HSE06 predicts that a vacancy–F defect pair (v(Si)–F(C)) in 4H-SiC (hexagonal (h) Si site and quasicubic (k) C site, spin moment 1 μB (q = -2) and 0 μB (q = -3), metastable at q = -3) has a generalised configuration coordinate offset ΔQ between the -2 and -3 charge states of 0.92 amu^½ Å and a maximum displacement of any atom between the q = -2 and q = -3 geometries of 0.09 Å.